First-principles data

Calculations on tetragonal Pt2LaB2C [I4/mmm, no. 139] with r2SCAN+SOC yield a DOS near E_F (about ±0.4 eV) of 0.331 states/eV per atom.
Calculations on triclinic Ir3Ti4 [P-1, no. 2] with OFR2 yield a DOS near E_F (about ±0.4 eV) of 0.824 states/eV per atom.